DFT results

According to r2SCAN meta-GGA, Sc3Ru3BP2 (P-62m) has a Sc 3d PDOS at E_F (states/eV/Sc atom) of 0.13, a Ru 4d PDOS at E_F (states/eV/Ru atom) of 0.31, a B 2p PDOS at E_F (states/eV/B atom) of 0.052 and a P 3p PDOS at E_F (states/eV/P atom) of 0.091.
According to r²SCAN+rVV10, Ca4AsSe2I (P2/m) has a m_e* (DOS) of 0.54 m0, a N_c at 300 K of 9.9e+18 cm^-3, a ΔE to next CB of 1.49 eV, an effective mass of a hole (m*_h) of 0.58 m0, a hole density-of-states effective mass of 0.87 m0 and a hole effective density of states (Nv) at 300 K of 2e+19 cm^-3.
According to r2SCAN meta-GGA, CePd2GeSi (I4mm) has a product of resistivity and electron mean free path along the least favourable axis of 20.0 ×10⁻¹⁶ Ω m².
According to r2SCAN meta-GGA, CaMgTl2 (Fm-3m) has a Ca 3d PDOS at E_F (states/eV/Ca atom) of 0.13, a Tl 6s PDOS at E_F (states/eV/Tl atom) of 0.063 and a Tl 6p PDOS at E_F (states/eV/Tl atom) of 0.25.
At the r2SCAN meta-GGA level, HfAu2Zn (P63/mmc) shows a computed bandgap of 0.00 eV.
According to r²SCAN+rVV10, SbTe3 (C2/m) has a Sb 5s PDOS at E_F (states/eV/Sb atom) of 0.061, a Sb 5p PDOS at E_F (states/eV/Sb atom) of 0.37, a Te 5s PDOS at E_F (states/eV/Te atom) of 0.034 and a Te 5p PDOS at E_F (states/eV/Te atom) of 0.55.
At the r²SCAN shifted to the HSE06 gap level, RbSi2O4(OH) (Pna21) shows a refractive index n_a at 589 nm of 1.54, a refractive index n_b at 589 nm of 1.52 and a c-axis refractive index at 589 nm of 1.51.
According to r2SCAN meta-GGA, ThTcAsN (P4/nmm) has a magnitude of C_Q(Tc) of 10.1 MHz, a highest Tc NQR frequency of 1.68 MHz, an electric field gradient (EFG) V_zz at arsenic nuclei of -5.40 ×10²¹ V/m², a η_Q(As) of 0.00, a magnitude of C_Q(As) of 40.6 MHz and a highest As NQR frequency of 20.3 MHz.
According to r2SCAN meta-GGA, K2S3O6 (Pnma) has a shortest S–O distance of 1.46 Å, a shortest S–S distance of 2.09 Å and a shortest K–O distance of 2.67 Å.
According to r²SCAN+rVV10, RbInTe (Cmcm) has a Re ε_r at 633 nm wavelength of 6.6 and an ε″(633 nm) of 0.91.
At the r2SCAN meta-GGA level, Sc5O5N (C2/m) shows a shear elastic modulus of 117 GPa, an E-modulus of 288 GPa, a Poisson's ratio of 0.23, a density ρ of 4.14 g/cm³, a hydrostatic bulk modulus of 179 GPa and a universal anisotropy of 0.14.
According to r²SCAN+rVV10, Ba2GaBi4 (I4/mmm) has an Im ε_inter at ħω = 0.5 eV of 44, an Im ε_inter at ħω = 0.75 eV of 31, an Im ε_inter at ħω = 1 eV of 26, an Im ε_inter at ħω = 1.25 eV of 21, an Im ε_inter at ħω = 1.5 eV of 18 and an Im ε_inter at ħω = 2 eV of 10.
According to r2SCAN meta-GGA, LaNiZn2 (Cmcm) has an electric field gradient (EFG) V_zz at lanthanum nuclei of -7.56 ×10²¹ V/m², a η_Q(La) of 0.18, a magnitude of C_Q(La) of 37.7 MHz, a highest La NQR frequency of 8.04 MHz, an electric field gradient (EFG) V_zz at nickel nuclei of 9.51 ×10²¹ V/m² and a η_Q(Ni) of 0.05.
At the r2SCAN meta-GGA level, HfPdAl (Pnma) shows a shortest Pd–Al distance of 2.52 Å and a shortest Hf–Pd distance of 2.73 Å.
At the r2SCAN meta-GGA level, Ta2CuZn3 (P63/mmc) shows an Im ε_inter at ħω = 3 eV of 11 and an Im ε_inter at ħω = 5 eV of 8.3.
According to r2SCAN meta-GGA, Ca2Rh3P2 (C2/m) has a g(E_F) of 0.54 per eV per atom.